Calculated properties

According to PBEsol, the (010) surface of TlHgCl3 (Pnma) (6.4 Å film) has a surface energy of 0.1 J/m². According to r2SCAN, a ZrSnTe4(110) slab (Imma, No. 74) (8.4 Å film) has a surface energy of 0.2 J/m². According to SG4, a Hf6Sn2Ge(10-10) slab (P-62m, No. 189) (13.1 Å film) (remark: doubtful: it includes the strain energy of another functional's geometry) has a surface energy of 2.1 J/m². According to r2SCAN, a Ru3Ir2Co(10-10) slab (P-3m1, No. 164) (4.6 Å film) has a surface energy of 2.9 J/m². At the LDA level, a Ba2Rh2Zn(11-20) slab (R-3m, No. 166) (8.9 Å film) (remark: doubtful: it includes the strain energy of another functional's geometry) shows a surface energy of 1.0 J/m². At the PET-MAD-S 1.6 (machine-learned potential) level, the (11-20) surface of RaCd2P2 (P-3m1) (11.0 Å film) shows a surface energy of 0.6 J/m². According to HSE06, a Ba2YO3F(100) slab (P4/nmm, No. 129) (8.7 Å film) has a surface energy of 0.6 J/m². At the HISS level, the (110) surface of MgSc5Ni4 (P4/mmm) (6.7 Å film) (remark: doubtful: it includes the strain energy of another functional's geometry) shows a surface energy of 1.3 J/m². According to HISS, an IrCo2(11-20) slab (P-6m2, No. 187) (5.2 Å film) (remark: not the ground state; doubtful: it includes the strain energy of another functional's geometry) has a surface energy of 2.0 J/m². At the optB88-vdW level, a LaPtInGa2(100) slab (P4/nmm, No. 129) (6.6 Å film) (remark: doubtful: it includes the strain energy of another functional's geometry) shows a surface energy of 1.0 J/m². According to r2SCAN, the (010) surface of Ni3Sn2Sb2 (Cm) (6.0 Å film) has a surface energy of 1.0 J/m². At the PET-MAD-S 1.6 (machine-learned potential) level, the (110) surface of NbPd (P4/mmm) (9.8 Å film) shows a surface energy of 2.5 J/m². At the MACE-MPA-0 (machine-learned potential) level, an Ag4Cu(10-11) slab (R-3m, No. 166) (9.8 Å film) shows a surface energy of 0.8 J/m². According to r2SCAN, a HfTiSiGe(010) slab (P21/m, No. 11) (7.4 Å film) has a surface energy of 1.8 J/m². According to HISS, a KGaSe2(001) slab (C2/c, No. 15) (5.4 Å film) (remark: doubtful: it includes the strain energy of another functional's geometry) has a surface energy of 0.3 J/m². At the r2SCAN+rVV10 level, a SrPS4(110) slab (P-1, No. 2) (10.8 Å film) shows a surface energy of 0.1 J/m². According to GAM, a SrLaGaO4(100) slab (I4mm, No. 107) (9.6 Å film) (remark: doubtful: it includes the strain energy of another functional's geometry) has a surface energy of 0.9 J/m². At the HSE06 level, an AuAg3In(11-20) slab (R3m, No. 160) (10.4 Å film) (remark: doubtful: it includes the strain energy of another functional's geometry) shows a surface energy of 0.6 J/m². At the optB86b-vdW level, a ZrTiN(100) slab (Pmmn, No. 59) (9.5 Å film) (remark: doubtful: it includes the strain energy of another functional's geometry) shows a surface energy of 2.6 J/m². At the HSE06 level, an AuGaS2(11-20) slab (R-3m, No. 166) (7.2 Å film) shows a surface energy of 0.0 J/m². At the HSE06 level, the (10-10) surface of MgNi (P63/mmc) (8.6 Å film) (remark: doubtful: it includes the strain energy of another functional's geometry) shows a surface energy of 1.4 J/m². At the r2SCAN+rVV10+SOC level, a Pd6Al5(001) slab (Immm, No. 71) (6.4 Å film) (remark: doubtful: it includes the strain energy of another functional's geometry) shows a surface energy of 1.6 J/m². According to r2SCAN, a M-type GdTaO4(010) slab (C2/c, No. 15) (11.0 Å film) has a surface energy of 1.4 J/m². According to r2SCAN+SOC, a Rh2PtIn(100) slab (I4/mmm, No. 139) (6.0 Å film) (remark: doubtful: it includes the strain energy of another functional's geometry) has a surface energy of 1.8 J/m².